| formula | symmetry | functional | result | measured |
|---|---|---|---|---|
| Ba1 Ir1 Li1 | P4/nmm, no. 129 | r2SCAN+rVV10 | ρ 8.41 g/cm^3; decomposition energy (negative if stable) 212 meV per atom; cohesive energy of the solid 3.83 eV atom⁻¹ | - |
| F3 Mg1 Na1 | Pnma, no. 62 | r²SCAN | ρ 3.12 g/cm^3; decomposition energy (negative if stable) -24 meV per atom; cohesive energy of the solid 4.60 eV atom⁻¹ | density = 3.06 g/cm³ (neighborite, calculated from lattice constants, X-ray cell) |
| Mg1 O2 Zn1 | I4_1/amd, no. 141 | r2SCAN+rVV10 | ρ 5.35 g/cm^3; decomposition energy (negative if stable) 34 meV per atom; cohesive energy of the solid 4.61 eV atom⁻¹ | - |
| wurtzite BeTe | P6_3mc, no. 186 | r²SCAN | ρ 5.01 g/cm^3; decomposition energy (negative if stable) 6 meV per atom; cohesive energy of the solid 3.49 eV atom⁻¹ | BeTe (F-43m): density = 5.09 g/cm³, cohesive energy = 661 kJ/mol (heats of formation) |
| IrSeI | P63mc | vdW-DF3-opt2 | ρ 9.01 g/cm^3; decomposition energy (negative if stable) 114 meV per atom | - |
| Al1 As2 Li1 O7 | C2, no. 5 | r²SCAN | ρ 4.13 g/cm^3; decomposition energy (negative if stable) -12 meV per atom; cohesive energy of the solid 4.78 eV atom⁻¹ | Al1 As2 Li1 O7 (monoclinic): density = 4.146 g/cm³ (calculated from lattice parameters, X-ray) |
| Ca1 Ge2 Pd2 | I4/mmm, no. 139 | r2SCAN+rVV10 | ρ 7.14 g/cm^3; decomposition energy (negative if stable) -21 meV per atom; cohesive energy of the solid 4.58 eV atom⁻¹; total DOS at the Fermi energy 0.50 per eV per atom | - |
| H12 Mg4 Na1 Rb3 | Im-3m, no. 229 | r²SCAN | ρ 2.46 g/cm^3; decomposition energy (negative if stable) 21 meV per atom; cohesive energy of the solid 2.22 eV atom⁻¹ | - |
| In2 Se3 Si1 | P-1, no. 2 | r2SCAN+rVV10 | ρ 4.96 g/cm^3; decomposition energy (negative if stable) 149 meV per atom; cohesive energy of the solid 3.47 eV atom⁻¹ | - |
| Sb1 Te1 Th1 | P4/nmm, no. 129 | r2SCAN+rVV10 | ρ 8.93 g/cm^3; cohesive energy of the solid 5.11 eV atom⁻¹; total DOS at the Fermi energy 0.414 per eV per atom | - |
| L12 ScPt3 | - | r2SCAN+rVV10 | ρ 16.82 g/cm^3; cohesive energy of the solid 6.76 eV atom⁻¹; total DOS at the Fermi energy 0.72 per eV per atom | - |
| O6 Tc1 V1 | C2, no. 5 | r2SCAN+rVV10 | ρ 4.11 g/cm^3; decomposition energy (negative if stable) 62 meV per atom; cohesive energy of the solid 5.40 eV atom⁻¹ | - |
| UIrSi3 | I4mm | r²SCAN | ρ 9.96 g/cm^3; decomposition energy (negative if stable) -31 meV per atom; cohesive energy of the solid 6.01 eV atom⁻¹; total DOS at the Fermi energy 0.36 per eV per atom | - |
| Al4 Pa1 | Cmcm, no. 63 | r²SCAN | ρ 5.88 g/cm^3; decomposition energy (negative if stable) 71 meV per atom; cohesive energy of the solid 4.30 eV atom⁻¹; total DOS at the Fermi energy 0.87 per eV per atom | - |
| Pd1 S6 Ta2 | C2/m, no. 12 | r2SCAN+rVV10 | ρ 6.25 g/cm^3; decomposition energy (negative if stable) -29 meV per atom; cohesive energy of the solid 5.38 eV atom⁻¹; total DOS at the Fermi energy 0.07 per eV per atom | - |
| Ni2Cu5Zn4 | C2/m | r²SCAN | ρ 8.87 g/cm^3; decomposition energy (negative if stable) 25 meV per atom; cohesive energy of the solid 3.27 eV atom⁻¹; total DOS at the Fermi energy 0.29 per eV per atom | - |
| Ge1 Te1 | Pnma, no. 62 | r2SCAN+D4 | ρ 5.79 g/cm^3; decomposition energy (negative if stable) 47 meV per atom | Ge1 Te1 (R3m): density = 6.19 g/cm³ (298 K) |
| La1 Mg2 Pd1 Si1 | I4/mmm, no. 139 | r²SCAN | ρ 5.08 g/cm^3; decomposition energy (negative if stable) 26 meV per atom; cohesive energy of the solid 3.86 eV atom⁻¹; total DOS at the Fermi energy 0.34 per eV per atom | - |
| Br2 O2 U1 | Pnma, no. 62 | r²SCAN | ρ 6.05 g/cm^3; decomposition energy (negative if stable) -13 meV per atom; cohesive energy of the solid 5.14 eV atom⁻¹ | - |
| Cl6 Li2 Pd1 | Fddd, no. 70 | r2SCAN+rVV10 | ρ 2.93 g/cm^3; decomposition energy (negative if stable) -46 meV per atom; cohesive energy of the solid 3.04 eV atom⁻¹ | - |
| Cu1 Se2 Y1 | P2_1/c, no. 14 | r²SCAN | ρ 6.09 g/cm^3; decomposition energy (negative if stable) 15 meV per atom; cohesive energy of the solid 4.69 eV atom⁻¹ | Cu1 Se2 Y1 (trigonal, P-3): density = 5.57 g/cm³ (X-ray) |
| Sb3 Y4 | I-43d, no. 220 | GGA-PBE | ρ 6.14 g/cm^3; decomposition energy (negative if stable) 23 meV per atom; cohesive energy of the solid 4.59 eV atom⁻¹; total DOS at the Fermi energy 1.05 per eV per atom | - |
| RhTeI | P-3m1 | vdW-DF-cx | ρ 7.59 g/cm^3; decomposition energy (negative if stable) 2 meV per atom; total DOS at the Fermi energy 0.27 per eV per atom | - |
| H3 K1 Si1 | R3m, no. 160 | r²SCAN | ρ 1.26 g/cm^3; cohesive energy of the solid 2.66 eV atom⁻¹ | - |